First-principles data

| crystal | case | functional | remark | relative Gibbs energy of TS2 (hydrogen transfer, 25 °C, separated reactants as zero) [kJ mol⁻¹] |
|---|---|---|---|---|
| HCl-mediated splitting of the Hf–O bond in the HfF<sub>3</sub>-OSi(OH)<sub>3</sub> cluster model of hafnium silicate in aqueous media | via initial addition of the incoming ligand to the metal, 1 M etchant as a preformed complex, 3 added explicit waters | ωB97M-V/C-PCM//B3LYP-D4 | this method missed its lab check; in ωB97M-V/SMD it lies below a neighboring minimum, so is no barrier from that side; includes the metal's uptake of water; the metal may hold too few waters; forms with a further bridge, which can be much lower, were left out | -105.4 |